DFT results

Ti2Co6B (space group Fm-3m) was studied in PBEsol, where its energy of formation equals -0.4 eV/atom.

Pb$_{3}$Se$_{4}$Sn$_{3}$Te$_{2}$ (space group No. 12) was studied in PBEsol, where its energy of formation equals -0.4 eV/atom.

Within r2SCAN, Ba2RuHgN (space group P4/mmm) is found to have an energy of formation of -0.5 eV/atom.

CuNi$_{2}$Ru$_{3}$ (space group No. 156) was studied in SCAN (remark: doubtful: it includes the strain energy of another functional's geometry), where its energy of formation equals 0.2 eV/atom.

O$_{4}$RuSi (space group No. 65) was studied in PBEsol, where its energy of formation equals -1.8 eV/atom.

Within SevenNet-0 (machine-learned potential), As$_{2}$CaMg$_{2}$O$_{8}$ (space group No. 148) is found to have an energy of formation of -2.1 eV/atom.

As$_{4}$Ga$_{7}$Sb$_{3}$ (space group No. 146) was studied in LDA, where its energy of formation equals -0.2 eV/atom.

PdSb$_{2}$Sc (space group No. 129) was studied in PBEsol+D3(BJ), where its energy of formation equals -0.8 eV/atom.

AgAlSr$_{2}$ (space group No. 11) was studied in WC, where its energy of formation equals -0.3 eV/atom.

Co$_{4}$RuZr (space group No. 216) was studied in PBEsol, where its energy of formation equals -0.2 eV/atom.

Within r2SCAN, CdCu$_{2}$MgTe$_{4}$ (space group No. 119) is found to have an energy of formation of -0.2 eV/atom.

Ag$_{2}$GaInO$_{4}$ (space group No. 164) was studied in LDA (remark: doubtful: it includes the strain energy of another functional's geometry), where its energy of formation equals -1.3 eV/atom.

Within LAK, Au$_{2}$C$_{2}$N$_{2}$SeTe (space group No. 156) (remark: doubtful: it includes the strain energy of another functional's geometry) is found to have an energy of formation of 0.4 eV/atom.

Cu$_{3}$Ir$_{2}$Mo$_{3}$ (space group No. 155) was studied in r²SCAN+rVV10, where its energy of formation equals 0.1 eV/atom.

BiCaFe$_{2}$O$_{6}$ (space group No. 146) (ferromagnetic) was studied in PBEsol (remark: doubtful), where its energy of formation equals -1.7 eV/atom.

Hf$_{2}$Mo (space group No. 12) was studied in rMS-RPBEl (remark: doubtful: it includes the strain energy of another functional's geometry), where its energy of formation equals -0.1 eV/atom.

Rh3CuAl4 (space group P4/mmm) was studied in r2SCAN, where its energy of formation equals -0.9 eV/atom.

AuSbSn (space group No. 5) was studied in WC (remark: doubtful: it includes the strain energy of another functional's geometry), where its energy of formation equals -0.1 eV/atom.

Within PBEsol, SeV (space group No. 62) is found to have an energy of formation of -0.7 eV/atom.

Within PBEsol, Cs$_{2}$MgP$_{2}$Pb (space group No. 115) is found to have an energy of formation of -0.3 eV/atom.

Within r2SCAN, NbO$_{5}$Ta (space group No. 129) is found to have an energy of formation of -3.0 eV/atom.

AlGeInMgO$_{6}$ (space group No. 146) was studied in r2SCAN, where its energy of formation equals -2.5 eV/atom.

Al$_{2}$CuSe$_{4}$ (space group No. 166) was studied in MS1 (remark: doubtful: it includes the strain energy of another functional's geometry), where its energy of formation equals -0.6 eV/atom.

CaIn$_{4}$La (space group No. 216) was studied in mBEEF, where its energy of formation equals -0.5 eV/atom.